{"compound": "hydroxylated (101) surface of α-cristobalite SiO2 with 4.9 single silanol groups nm⁻²", "system": "etch step (*O)2(*S)SiF + HF(g) + H2O(g) → (*O)(*S)SiF2 + *OH + H2O(g) (HF breaking the Si-O back bond, with H2O as the proton's relay; S in place of one of the site's O neighbours), cell area 1.63 nm²", "method": "ωB97M-V//r2SCAN+rVV10", "remark": "not checked against measurements; a better way to the gas may need less", "product desorption energy [eV]": 0.39}